First-principles data

We ran AM05 on Y4Bi3Sb (Pm-3m) (remark: doubtful: it includes the strain energy of another functional's geometry) and found that its alloy formation enthalpy from the Fm$\bar{3}$m parent compounds YBi and YSb is 3.681 meV/atom.